Task: estimate the r²SCAN on HSE06 geometries result for a chromium–gold defect pair (Cr_i–Au_Si) in diamond cubic silicon (charge 0, spin 3/2, about C3v symmetry, nucleus: Cr with 9 Si at 2.51 to 2.75 Å and 1 Au at 2.61 Å, part of the defect and with the most spin) (remark: transition-metal guests' couplings missed their lab check; may be spin-contaminated; sensitive to the k-mesh; the orbital term is left out, and may be large; in a test radical the isotropic part was over 25% off the all-electron value).
Answer: Fermi contact hyperfine coupling of ⁵³Cr -3.84 MHz and ⁵³Cr dipolar hyperfine coupling A_dip (A∥ = A_iso + 2A_dip) 0.76 MHz